Calculated properties

BaSr3O4 [Pm-3m]
functional: r²SCAN+rVV10
theoretical density: 5.32 g/cm^3
energy relative to competing phases: 44 meV/atom
crystal binding energy relative to isolated atoms: 5.36 eV per atom

Sc4O4SeS2 [Pc]
functional: r2SCAN
theoretical density: 4.00 g/cm^3
energy relative to competing phases: 81 meV/atom
crystal binding energy relative to isolated atoms: 6.22 eV per atom

Ni3Zn5 [Cmmm]
functional: r2SCAN
theoretical density: 8.64 g/cm^3
energy relative to competing phases: 33 meV/atom
crystal binding energy relative to isolated atoms: 2.86 eV per atom
total density of states (TDOS) at E_F: 0.42 per eV per atom

AlV2O6 [P21]
functional: r²SCAN+U
theoretical density: 4.33 g/cm^3
energy relative to competing phases: 39 meV/atom

Sr2Mg2Sb3 [C2/m]
functional: r²SCAN+rVV10
theoretical density: 4.49 g/cm^3
energy relative to competing phases: 15 meV/atom
crystal binding energy relative to isolated atoms: 3.25 eV per atom

Ga8As7P [F-43m]
functional: r2SCAN
theoretical density: 5.15 g/cm^3
energy relative to competing phases: 3 meV/atom
crystal binding energy relative to isolated atoms: 3.35 eV per atom

ZrRhGa [P-62m]
functional: r2SCAN
theoretical density: 8.62 g/cm^3
energy relative to competing phases: -28 meV/atom
crystal binding energy relative to isolated atoms: 5.54 eV per atom
total density of states (TDOS) at E_F: 0.51 per eV per atom

Y3Cu2Ga7 [Cmmm]
functional: r2SCAN
theoretical density: 6.57 g/cm^3
energy relative to competing phases: 47 meV/atom
crystal binding energy relative to isolated atoms: 3.91 eV per atom
total density of states (TDOS) at E_F: 0.38 per eV per atom

MoZn3 [Pm-3m]
functional: revTPSS
theoretical density: 8.82 g/cm^3
total density of states (TDOS) at E_F: 0.23 per eV per atom

SrIn2P2 [P63/mmc]
functional: r2SCAN
theoretical density: 4.77 g/cm^3
energy relative to competing phases: -72 meV/atom
crystal binding energy relative to isolated atoms: 3.46 eV per atom

Sc4C2S [R-3m]
functional: r2SCAN
theoretical density: 3.40 g/cm^3
energy relative to competing phases: 9 meV/atom
crystal binding energy relative to isolated atoms: 6.04 eV per atom
total density of states (TDOS) at E_F: 0.23 per eV per atom

PdCu7 [Fm-3m]
functional: r2SCAN
theoretical density: 9.57 g/cm^3
energy relative to competing phases: 6 meV/atom
crystal binding energy relative to isolated atoms: 3.97 eV per atom
total density of states (TDOS) at E_F: 0.26 per eV per atom

RbLiTiF6 [P21/c]
functional: r2SCAN
theoretical density: 3.32 g/cm^3
energy relative to competing phases: 1 meV/atom
crystal binding energy relative to isolated atoms: 4.89 eV per atom

Ta4Ga2C [P-3m1]
functional: r2SCAN
theoretical density: 13.23 g/cm^3
energy relative to competing phases: 179 meV/atom
crystal binding energy relative to isolated atoms: 6.77 eV per atom
total density of states (TDOS) at E_F: 0.54 per eV per atom

InGeSe3 [P-31m]
functional: r²SCAN+rVV10
theoretical density: 5.50 g/cm^3
energy relative to competing phases: -41 meV/atom
crystal binding energy relative to isolated atoms: 3.48 eV per atom

SbO(PO4) [P212121]
functional: r2SCAN
theoretical density: 4.15 g/cm^3
energy relative to competing phases: 13 meV/atom
crystal binding energy relative to isolated atoms: 4.80 eV per atom